DFT results

Compound  Symmetry  Method  Energy of formation [eV per atom]  expt.
VSb  Pnma  r²SCAN  -0.26  -
KVF6  R-3  r²SCAN  -3.09  -
KSrZnF$_6$  Imma  r²SCAN  -2.96  -
Mg$_{14}$ZrAl  Amm2  r²SCAN  0.00  -
Zn2FeAl3O8  R-3m  r2SCAN+U  -2.65  -
Rb$_2$SrCaF$_6$  P2$_1$/c  r²SCAN  -3.68  -
Rb$_5$GaAs$_2$  R$\bar{3}$m  r2SCAN+rVV10  -0.35  -
TlCO3  R-3  r²SCAN  -1.22  -
Co$_3$Al$_3$Si  R$\bar{3}$m  r²SCAN  -0.41  -
PuCoC$_2$  Amm2  r²SCAN  -0.22  -
Zn$_2$TiO$_4$  Fd$\bar{3}$m  r²SCAN  -2.32  formation enthalpy = -1650 kJ/mol (298 K)
CuSeO$_3$  P2$_1$/c  r2SCAN+U  -0.88  CuSeO3 (phase not stated): formation enthalpy = -386.9 kJ/mol (single crystal, 298.15 K, solution calorimetry)
Ru$_2$VIn  P4/mmm  r²SCAN  -0.28  -
CaCuAu$_3$  I4mm  r²SCAN  -0.40  -
BiFeO(AsO4)  P-1  r2SCAN+U  -1.54  -
Ga7Al5  C2/m  r²SCAN  0.11  -